r2SCAN+rVV10 gives C11H16O2S5 (P21) an effective mass of holes at 10° to the ab-plane normal of 6.5 m_0, a m*h,b of 7.3 m_0 and a hole eff. mass (10° from a) of 23 m_0.